Simulation summary

## amorphous Ga-Zn oxide (Ga:Zn = 2:1), O atom (neighbours Ga at 1.84 Å (which has 4 O), Ga at 1.85 Å (3 O), Zn at 2.04 Å (4 O); 4.84 Å from the defect) at an O vacancy holding one H (charge 0; as H on metal; the missing O was bonded to 2 Ga and 1 Zn; nearest metals Ga at 1.6 Å, Zn at 1.8 Å, Ga at 3.0 Å, Zn at 3.3 Å and Ga at 3.4 Å)
HSE06 on r2SCAN geometries results
remark: a learned potential made the glass; this form is never the stable one in HSE06
spin-up minus spin-down s-electron count in the atomic PAW sphere: 0.005 electrons
p-orbital spin population in the atom's PAW sphere: 0.072 electrons

## β-Si3N4 (0001) with surface densities of 6.0 nm⁻² for NH2 and 6.0 nm⁻² for NH, O atom (bonded to C and Ti; accepting an H bond from N; one of 4 alike) of intact adsorbed Ti(OiPr)4, coverage 0.67 per nm²
r2SCAN ΔSCF on r2SCAN+rVV10 geometries results
remark: not checked against measurements
O 1s BE shift vs. O bound to C and Ti in TTIP vapor: -1.48 eV
initial-state part of the O 1s shift (relative to O bonded to C and Ti in gaseous Ti(OiPr)4): -0.58 eV

## Ni (Fm-3m, cubic), freestanding NW (wire axis ∥ [111], D = 0.56 nm), 14 atoms per repeat
DFT-PBEsol results
remark: a lower magnetic state may have been missed
maximum atomic magnetic moment: 0.83 μ_B
minimum local magnetic moment (negative if antiparallel to the largest): 0.70 μ_B
net total of the atom-resolved magnetic moments (14-atom cell): 10.76 μ_B

## the aqueous cleavage of the Ga-O bond of GaCl2(H2O)-OGa(OH)2(H2O) (a cluster model of Ga2O3) by acid hydrolysis with H3O⁺, 3 further explicit waters, etchant at 1 mol/L, hydrolysis
r2SCAN-D4/SMD//B3LYP-D4 results
remark: this method missed its lab check; includes the metal's uptake of water; the metal may hold too few waters; forms with a further bridge, which can be much lower, were left out
ΔG(separated reactants → reactant complex) at 25 °C: -20.5 kJ/mol
ΔGTS relative to the free reactants for Ga–O bond scission at 25 °C: 2.0 kJ/mol
Gibbs free energy change from the separated reactants to the product complex at 25 °C: -11.0 kJ/mol

## MoBr4 adsorbed on Mo(110) precovered with 10.7 CO per nm², 1.12 nm² cell
r2SCAN+rVV10//rev-vdW-DF2 results
remark: the same calculation in rev-vdW-DF2 missed its lab check on clean surfaces; it may split as it lands; a ligand has nearly left the adsorbed molecule; an adsorbed state may be short-lived; it binds differently on the clean surface
change in adsorbate binding energy from the clean surface (positive = weakened, negative = strengthened): 4.84 eV

## AlRh (Pm-3m, cubic), in tension along [110], other stresses relaxed
DFT (r2SCAN) results
[001] lateral strain at a longitudinal tensile strain of 1%: -0.3 %
[001] lateral strain at a longitudinal tensile strain of 2.5%: -0.6 %
[001] lateral strain at a longitudinal tensile strain of 5%: -1.1 %
[001] lateral strain at a longitudinal tensile strain of 7.5%: -1.5 %

## wurtzite AlN, nitrogen interstitial paired with boron substituting for aluminum, charge +2, spin 1/2, about Cs symmetry, nucleus: N with 1 B at 1.47 Å and 3 Al at 1.91 to 2.05 Å, 2.38 Å from the atom with the most spin, mean of 2 alike
hybrid DFT (HSE06) results
¹⁴N Fermi contact hyperfine constant: 5.62 MHz
¹⁴N anisotropic hyperfine constant b (A∥ = a + 2b): 1.74 MHz
¹⁴N nuclear quadrupole coupling constant: -1.49 MHz
quadrupole asymmetry parameter: 0.65
net unpaired spin inside the atomic Voronoi polyhedron: 0.029 electrons
site-projected net spin of s character (PAW sphere): 0.002 electrons

## Si occupying one C site near the interface between (1-100)-oriented 4H-SiC and its SiO2 overlayer, 5.6 Å into the 4H-SiC from interface 1, at a site bonded to 4 Si
hybrid DFT (HSE06) results
remark: one site in one model; one charge is only metastable; this method missed its lab check
vertical +2 → +1 trap level referenced to the VBM of 4H-SiC: 0.23 eV
reorganization energy in the final charge state, q = +2 → +1: 0.30 eV
vertical +1 → +2 trap level referenced to the VBM of 4H-SiC: -0.25 eV
reorganization energy in the final charge state, q = +1 → +2: 0.18 eV
mass-weighted atomic displacement on charge capture or emission, ΔQ (+2/+1): 1.1 amu^½ Å

## gaseous MoI3, name: molybdenum triiodide
G0W0@ωB97X-D3(BJ)//ωB97X-D3(BJ) results
remark: not checked against measurements
IE of occupied level 1, numbered from the top with degenerate levels merged: 8.5 eV
IE of occupied level 2, numbered from the top with degenerate levels merged: 9.4 eV
IE of occupied level 3, numbered from the top with degenerate levels merged: 9.7 eV
IE of occupied level 4, numbered from the top with degenerate levels merged: 10.2 eV
IE of occupied level 5, numbered from the top with degenerate levels merged: 10.3 eV
IE of occupied level 6, numbered from the top with degenerate levels merged: 10.5 eV

## a free-standing (10-10) film of 6 cation layers cut from wurtzite (P63mc) ZnO, 2×1 cell, bare, doped with 1 Ca for Zn per 34 Å² cell, dopants in the second cation layer
PBEsol on r2SCAN+rVV10 geometries results
remark: not checked against measurements
solution energy (taking up rock-salt CaO and giving off wurtzite ZnO): 0.466 eV per Ca
change in vacuum-level discontinuity on dopant incorporation (surface near the dopants minus remote surface): 0.20 eV

## (111) face of TiN with NH filling all positions of the missing next nitrogen layer, O atom (bonded to Ru; accepting an H bond from N; one of 2 alike) of intact adsorbed RuO4, coverage 1.08 per nm²
PBEsol ΔSCF on r2SCAN+rVV10 geometries results
remark: not checked against measurements; an idealized termination; a bond of the surface opens
O 1s binding energy shift relative to O bonded to Ru in gas-phase RuO4 (work function of the adsorbate-free surface added): -7.16 eV

## amorphous In-Ga oxide (In:Ga = 1:2), H atom (neighbours Ga at 1.70 Å (which has 3 O), Ga at 1.79 Å (4 O); nearest O at 2.54 and 2.61 Å) at an O vacancy holding one H (charge +1; as H on metal; the missing O was bonded to 1 In and 3 Ga; nearest metals Ga at 1.9 Å, Ga at 1.9 Å, Ga at 2.4 Å, In at 2.7 Å and Ga at 3.2 Å)
DFT (r2SCAN) results
remark: such values missed their lab check, which had only other elements; a learned potential made the glass
²H quadrupole coupling constant C_Q: 0.062 MHz
η (EFG): 0.29